Computed values

Calculations on Cs2RbGaOS2 (P21/c) with HSE yield a maximum directional lattice thermal conductivity κ_lat at room temperature (BTE with HSE06 force constants) of 0.35 W/(m K).